Q: What does MACE-MPA-0 (machine-learned potential) give for ZrCoAl<sub>5</sub> (space group P4/mmm)?
A: The c<sub>44</sub> is 96.29 GPa, the VRH Poisson's ratio is 0.225, the polycrystalline longitudinal sound velocity is 7.627 km/s, the shear sound speed (polycrystalline) is 4.544 km/s and the Debye temperature from elastic wave velocities is 594.3 K.

Task: estimate the PET-OMat-S (machine-learned potential) result for Au2In2SnSb (space group R3m).
Answer: c<sub>44</sub> 5.52 GPa, VRH Poisson's ratio 0.451, polycrystalline longitudinal sound velocity 2.753 km/s, shear sound speed (polycrystalline) 0.827 km/s and Debye temperature from elastic wave velocities 94.85 K

Q: What does PET-OMAD-S+D3(BJ) (machine-learned potential) give for MgHg<sub>2</sub>Zn<sub>3</sub>Se<sub>6</sub> (space group P3m1)?
A: The c<sub>44</sub> is 13.87 GPa, the VRH Poisson's ratio is 0.368, the polycrystalline longitudinal sound velocity is 3.589 km/s, the shear sound speed (polycrystalline) is 1.638 km/s and the Debye temperature from elastic wave velocities is 190.0 K.

Task: estimate the MACE-MPA-0 (machine-learned potential) result for Al2AsSb (space group I-42d).
Answer: c<sub>44</sub> 39.64 GPa, VRH Poisson's ratio 0.295, empirical Vickers hardness estimate 4.404 GPa, polycrystalline longitudinal sound velocity 5.030 km/s, shear sound speed (polycrystalline) 2.714 km/s and Debye temperature from elastic wave velocities 303.4 K

Task: estimate the PET-MAD-S 1.6+D3(BJ) (machine-learned potential) result for Ga<sub>3</sub>Al<sub>4</sub>Sb<sub>7</sub> (space group I-4m2).
Answer: c<sub>44</sub> 35.90 GPa, VRH Poisson's ratio 0.278, empirical Vickers hardness estimate 4.097 GPa, polycrystalline longitudinal sound velocity 4.280 km/s, shear sound speed (polycrystalline) 2.374 km/s and Debye temperature from elastic wave velocities 256.8 K

Q: What does DFT-PBEsol give for Ga<sub>3</sub>Al<sub>3</sub>N<sub>2</sub>As<sub>4</sub> (space group P3m1)?
A: The c<sub>44</sub> is 35.19 GPa, the VRH Poisson's ratio is 0.330, the empirical Vickers hardness estimate is 4.777 GPa, the polycrystalline longitudinal sound velocity is 5.226 km/s, the shear sound speed (polycrystalline) is 2.630 km/s and the Debye temperature from elastic wave velocities is 330.9 K.

Q: What does PET-OMAD-S+D3(BJ) (machine-learned potential) give for CsNaLiSb (space group R3m)?
A: The c<sub>44</sub> is 1.39 GPa and the VRH Poisson's ratio is 0.317.

Q: What does PET-OMat-S (machine-learned potential) give for Hf<sub>2</sub>NbSn (space group P4/mmm)?
A: The c<sub>44</sub> is 66.47 GPa, the VRH Poisson's ratio is 0.327, the polycrystalline longitudinal sound velocity is 4.036 km/s, the shear sound speed (polycrystalline) is 2.047 km/s and the Debye temperature from elastic wave velocities is 247.7 K.